La5Ag4 in C2/m, monoclinic by vdW-DF-cx (remark: doubtful: it includes the strain energy of another functional's geometry) => formation energy -0.1 eV/atom